Compound & Space group & Theory & Bulk modulus [GPa] \\
\hline
LaRuZnB2 & I-4m2 & PET-OMat-S (machine-learned potential) & 113 \\
orthorhombic NiPdB$_{2}$ & Pmn2$_{1}$ & PBEsol & 255 \\
tetragonal Ni$_{4}$CaSiP$_{2}$ & P4/mmm & HSE06 & 150 \\
triclinic In$_{2}$Zn$_{2}$MgSe$_{6}$ & P1 & PBEsol & 38 \\